{"formula": "amorphous InZnO_x (In/Zn = 2/1)", "case": "In atom (bonded to 5 O; to 6 O without the defect; 2.48 Å from the defect) at an O vacancy (charge 0; the missing O was bonded to 3 In; nearest metals In at 1.7 Å, In at 2.3 Å, In at 2.5 Å, In at 3.0 Å and In at 3.2 Å)", "xc": "LAK on r2SCAN geometries", "remark": "such values missed their lab check, which had only other elements; a learned potential made the glass; the structure isn't a minimum in HSE06", "¹¹⁵In nuclear quadrupole coupling constant (C_Q) [MHz]": -300}
{"formula": "amorphous InZnO_x (In/Zn = 5/1)", "case": "In atom (bonded to 5 O at 2.09 to 2.24 Å), defect-free, quenched sample 7", "xc": "HSE06 on r2SCAN geometries", "remark": "such values missed their lab check, which had only other elements; a learned potential made the glass", "¹¹⁵In nuclear quadrupole coupling constant (C_Q) [MHz]": -159}